DFT results

1. antiperovskite TlY3C (Pm-3m), r2SCAN-relaxed structure: HSE06 (remark: its Fermi surface is small, so slight doping could change this greatly) areal ballistic conductance for transport normal to the (001) plane 0.0235 ×10¹⁵ S/m², areal ballistic conductance for transport normal to the (110) plane 0.0213 ×10¹⁵ S/m², areal ballistic conductance for transport normal to the (111) plane 0.0218 ×10¹⁵ S/m²
2. AlTi2C MAX phase (P63/mmc): HSE06 (remark: not checked against measurements) areal ballistic conductance for transport normal to the (0001) plane 0.170 ×10¹⁵ S/m², areal ballistic conductance for transport normal to the (10-10) plane 0.537 ×10¹⁵ S/m², areal ballistic conductance for transport normal to the (11-20) plane 0.515 ×10¹⁵ S/m², areal ballistic conductance for transport normal to the (10-11) plane 0.533 ×10¹⁵ S/m², ballistic conductance per area, mean over all planes 0.447 ×10¹⁵ S/m²
3. Ta replacing a host Li atom at the 180° domain wall lying in the (11-20) plane of ferroelectric LiTaO3 (R3c), Y wall, q = +4, defect at rhombohedral fractional coordinates (0.25, 0.25, 0.25) of the non-polar parent, wall area per defect 81 Å²: r2SCAN+rVV10 (remark: not checked against measurements; the periodic cell distorts the wall's potential step; uncorrected for its images' field, which can attract the wall) defect binding energy at the domain wall, where positive values favour binding 0.042 eV, abs(ΔE) between the two domains 0.000 eV
4. gaseous GaMe(NEt2), name: (diethylamido)(methyl)gallium: ωB97M-V//ωB97X-D3(BJ) (remark: not checked against measurements) vertical ionization energy 7.07 eV, adiabatic ionization energy (AIE) 5.63 eV, vertical electron affinity (VEA) 0.72 eV, adiabatic electron affinity 1.31 eV, anion VDE 1.64 eV
5. α-cristobalite SiO2(101) terminated by 4.9 non-geminal single silanol groups per nm², reaction O-SiMe2(NMe2)* + H2O2 → O-SiMe2(OOH)* + HNMe2 (co-reactant's ligand exchange; following O-H* + SiMe2(NMe2)2 → O-SiMe2(NMe2)* + HNMe2; the grafted Si is bonded to one O of the surface), 1.63 nm² surface cell: ωB97M-V//r2SCAN+rVV10 with a CCSD(T) cluster correction (remark: r2SCAN+rVV10 missed its lab check on barriers; a higher saddle may lie on the way; a lower path may exist) barrier height referenced to the adsorbed state 0.94 eV, E_TS − E(separated reactants) 0.25 eV, reverse barrier from the adsorbed products 1.50 eV, overall energy barrier including desorption (largest rise from any state to a later one) 0.94 eV
6. amorphous Ga-Zn oxide (Ga:Zn = 1:2), Zn atom (bonded to 5 O; 3.98 Å from the defect) at an O vacancy holding one H (charge -1; as H on metal; the missing O was bonded to 2 Ga and 1 Zn; nearest metals Zn at 1.6 Å, Ga at 1.8 Å, Zn at 3.0 Å, Ga at 3.2 Å and Zn at 3.3 Å): LAK on r2SCAN geometries (remark: such values missed their lab check; a learned potential made the glass; metals trap two of the electrons, and in HSE06 such forms are almost never as stable as charge +1) QCC C_Q for Zn-67 17.0 MHz
7. a-Si3N4 surface at coverages of 4.3 nm⁻² for F and 4.3 nm⁻² for NH, reaction HfCl4 → HfCl3* + Cl* (opening one of the surface's Si-N bonds), 1.16 nm² supercell: r2SCAN+rVV10 (remark: not checked against measurements; its edge-sharing tetrahedra may be unusually reactive; one patch of a glass that a learned potential made; the slab has a lower form) reaction energy to the adsorbed products, relative to the separated reactants -0.46 eV
8. the reaction SiBrCl* → SiBr* + Cl* on Si-terminated tetragonal WSi2(112): r2SCAN+rVV10//rev-vdW-DF2 (remark: the same calculation in rev-vdW-DF2 missed its lab check) activation energy from the adsorbed reactant 0.35 eV